Simulation summary

With r²SCAN+rVV10, we obtain for P63/mmc Cr2AlC(0001) on P-6m2 WN(0001), fit 2 a W_sep of 6.62 J/m^2, a shortest distance across the interface of 2.39 Å and an interfacial contact potential of -0.574 eV. Calculations on HfS2 monolayer on a TiN(110) electrode with r²SCAN+rVV10 with HSE06 band edges (remark: this method failed a lab check: a barrier's change between two contacts, against spectra) yield a φ_Bn of 0.230 eV and a φ_Bp of 1.82 eV. Calculations on the PtSe2(0001) [P-3m1]/Nb2O5(100) [C2/c] interface, lattice match 2 with r²SCAN+rVV10 yield a shortest distance across the interface of 2.93 Å and an interfacial dipole energy of -0.221 eV. With r²SCAN+rVV10 with HSE06 band edges, we obtain for a CrO2(100) [P42/mnm] contact on Mg3NF3(100) [Pm-3m] (remark: this method failed a lab check: a barrier's change between two metals on one substrate) a φ_Bn of 3.82 eV and a φ_Bp of 1.67 eV. Calculations on a Ba4Sb2O(101) [I4/mmm]/Mg2V2O7(010) [P-1] junction with r²SCAN+rVV10 with HSE06 band edges yield a ΔE_v (Ba4Sb2O relative to Mg2V2O7) of 3.58 eV and a ΔE_c (Ba4Sb2O relative to Mg2V2O7) of 0.311 eV. With r²SCAN, we obtain for W on BP(110) an interface energy per unit area of 2.24 J/m^2. With r²SCAN+rVV10, we obtain for the CaSnO3(01-12) [R-3]/ZnSiAs2(101) [I-42d] interface a W_sep of 0.743 J/m^2, a shortest distance across the interface of 1.96 Å and an interfacial dipole energy of -1.11 eV. With r²SCAN+rVV10, we obtain for the Pt(111) [Fm-3m]/ScPd3(111) [Pm-3m] interface a W_sep of 4.26 J/m^2, a shortest distance across the interface of 2.77 Å and an interfacial contact potential of 1.32 eV. With r²SCAN+rVV10, we obtain for the YPd3(100) [Pm-3m]/CaHI(001) [P4/nmm] interface a shortest distance across the interface of 2.84 Å and an interfacial dipole energy of 0.921 eV. With HSE06 with r²SCAN's spin-orbit shift, we obtain for monolayer LaOCl stacked on monolayer WS2 a computed band gap of WS2 of 2.04 eV and a computed band gap of LaOCl of 5.90 eV. With a dielectric-dependent hybrid + spin-orbit coupling, we obtain for the BaTiO3/BaSnO3 interface, strained to Sr0.5Ca0.5ZrO3 (001) a ΔE_v (BaTiO3 relative to BaSnO3) of 0.819 eV, a computed band gap of BaTiO3 of 3.09 eV and a computed band gap of BaSnO3 of 3.39 eV. Calculations on a TaAs2(20-1) [C2/m] contact on Ba2ZrS4(001) [I4/mmm] with r²SCAN+rVV10 with HSE06 band edges (remark: this method failed a lab check: a barrier's change between two metals on one substrate) yield a φ_Bn of -0.0596 eV and a φ_Bp of 1.42 eV. With r²SCAN+rVV10 with HSE06 band edges, we obtain for P4/nmm Ta2Se(001) on P63mc AlN(10-10) (remark: this method failed a lab check: a barrier's change between two metals on one substrate) a φ_Bn of 3.23 eV and a φ_Bp of 2.41 eV. With r²SCAN+rVV10, we obtain for a Cu(001)/scheelite-structured PbWO4(101) stack a film–substrate separation of 2.11 Å. With r²SCAN+rVV10, we obtain for I41/amd Sn(110) on Pnma PdGe(011), fit 3 a W_sep of 1.49 J/m^2, a shortest distance across the interface of 2.63 Å and an interfacial contact potential of -0.194 eV. Calculations on the GaAs/AlAs interface, strained to GaAs0.75P0.25 (110) with HSE06 + spin-orbit coupling yield a ΔE_c (AlAs relative to GaAs) of -0.113 eV, a ΔE_v (GaAs relative to AlAs) of 0.586 eV, a computed band gap of GaAs of 1.38 eV and a computed band gap of AlAs of 1.85 eV. As measured, the interface of GaAs with AlAs has a conduction band offset of 0.29 eV (AlAs's edge is the higher, 300 K) and a valence band offset of 0.5 eV (GaAs's edge is the higher). With r²SCAN+rVV10, we obtain for the NbIr(101) [P4/mmm]/RuB2(001) [Pmmn] interface, lattice match 2 a W_sep of 4.20 J/m^2, a shortest distance across the interface of 2.16 Å and an interfacial contact potential of 0.676 eV. Calculations on the LaCuOSe(100) [P4/nmm]/ZnSe(110) [F-43m] interface, lattice match 2 with r²SCAN+rVV10 yield a W_sep of 0.496 J/m^2, a shortest distance across the interface of 2.49 Å and an interfacial dipole energy of -1.13 eV. With r²SCAN+rVV10 with HSE06 band edges, we obtain for a ZnSe(111)B [F-43m]/SrZn2P2(0001) [P-3m1] junction, lattice match 2 a ΔE_v (ZnSe relative to SrZn2P2) of -1.64 eV and a ΔE_c (ZnSe relative to SrZn2P2) of -0.740 eV. Calculations on P63/mmc Dy(0001) on F-43m GaAs(110), fit 2 with r²SCAN+rVV10 (remark: this method failed a lab check: work of separation) yield a W_sep of 2.48 J/m^2. With r²SCAN+rVV10, we obtain for the Rh(100) [Fm-3m]/TiO2(112) [I41/amd] interface (remark: this method failed a lab check: work of separation) a W_sep of 1.54 J/m^2. Calculations on the SnSe2(0001) [P-3m1]/KCuO2(010) [Cmcm] interface with r²SCAN+rVV10 yield a W_sep of 0.258 J/m^2, a shortest distance across the interface of 3.22 Å and an interfacial dipole energy of 2.50 eV. With r²SCAN+rVV10 with HSE06 band edges, we obtain for a FeP2(101) [Pnnm]/InP(100) [F-43m] junction a ΔE_v (FeP2 relative to InP) of -0.0327 eV and a ΔE_c (FeP2 relative to InP) of 0.200 eV. With r²SCAN+rVV10, we obtain for the ErMg(111) [Pm-3m]/Ru(0001) [P63/mmc] interface a W_sep of 3.50 J/m^2, a shortest distance across the interface of 2.65 Å and an interfacial contact potential of -2.21 eV. Calculations on P4/mmm FePd(100) on P21/c LaTaO4(001) with r²SCAN+rVV10 with HSE06 band edges (remark: this method failed a lab check: a barrier's change between two metals on one substrate) yield a φ_Bn of 0.525 eV and a φ_Bp of 4.47 eV. Calculations on the KI(100) [Fm-3m]/ZnSe(100) [F-43m] interface, lattice match 2 with r²SCAN+rVV10 yield a W_sep of 0.277 J/m^2, a shortest distance across the interface of 2.72 Å and an interfacial dipole energy of -1.06 eV. Calculations on the Pt(100) [Fm-3m]/NaInS2(10-14) [R-3m] interface with r²SCAN+rVV10 yield a shortest distance across the interface of 2.31 Å and an interfacial dipole energy of 2.07 eV. With r²SCAN+rVV10 with HSE06 band edges, we obtain for monolayer TiS3 on ZrN(100) (remark: the sheet didn't stay whole; this method failed a lab check: a barrier's change between two contacts, against spectra) a φ_Bn of 0.134 eV and a φ_Bp of 0.982 eV. With r²SCAN+rVV10 with HSE06 band edges, we obtain for a LiPd(10-10) [P-6m2] contact on Ba2ZnAs2(010) [Ibam], lattice match 3 (remark: this method failed a lab check: a barrier's change between two metals on one substrate) a φ_Bn of 0.376 eV and a φ_Bp of 0.740 eV. Calculations on IrSi on In2AsP(001) with r²SCAN with HSE06 band edges (remark: this method failed a lab check: a barrier's change between two contacts on one III–V crystal; this method failed a lab check: a barrier's change between two nitrides or other such compounds on Si or Ge) yield a φ_Bn of 0.0485 eV and a φ_Bp of 0.702 eV. With r²SCAN+rVV10, we obtain for Fm-3m NaH(100) on F-43m InSb(100), fit 2 a W_sep of 0.429 J/m^2, a shortest distance across the interface of 2.02 Å and an interfacial dipole energy of -1.63 eV. Calculations on an Ag2SiS3(001) [P21/c]/Ge(100) [Fd-3m] junction with r²SCAN+rVV10 with HSE06 band edges yield a ΔE_v (Ag2SiS3 relative to Ge) of -1.71 eV and a ΔE_c (Ag2SiS3 relative to Ge) of 0.129 eV.